Calculated properties

trigonal V₄In₂CO (space group P-3m1) by r²SCAN -> ρ_calc 7.067 g/cm^3, avg. NN distance rNN 2.246 angstrom, a 3.117 angstrom, unit-cell parameter c 12.89 angstrom, average distance from the V site to its 3 nearest neighbors 2.019 angstrom
Ti2SSeTe2 (space group P3m1) by PBEsol+DMFT -> largest local d moment surviving at long times in the paramagnet 0.189 μB, largest instantaneous d-shell magnetic moment 1.567 μB, m*/m_band 1.143